Calculated properties

Task: estimate the PBEsol on HSE06 geometries result for an O vacancy with 2 N in place of 2 O beside it (charge +6; 0.5 Å into the amorphous InGa3Zn2O8 from the interface; nearest its centre are N at 0.6 Å, N at 0.8 Å and O at 1.6 Å) in a stack of amorphous HfO2 on amorphous InGa3Zn2O8 (remark: atoms' shifts narrowly missed their lab check; one small model of the interface; includes a wider rearrangement of the stack; an unsure alignment; atoms move off their sites; the defect has rebonded away from its first site).
Answer: initial-state O 1s binding-energy shift caused by the defect (one atom 1.6 Å from the defect's centre) 2.33 eV, initial-state Ga 2p binding-energy shift caused by the defect (one atom 2.0 Å from the defect's centre) 1.32 eV, initial-state Ga 2p binding-energy shift caused by the defect (one atom 2.4 Å from the defect's centre) 0.55 eV, initial-state O 1s binding-energy shift caused by the defect (one atom 2.8 Å from the defect's centre) 0.43 eV, initial-state O 1s binding-energy shift caused by the defect (one atom 2.9 Å from the defect's centre) 0.68 eV and initial-state Hf 4f binding-energy shift caused by the defect (one atom 3.0 Å from the defect's centre) 0.46 eV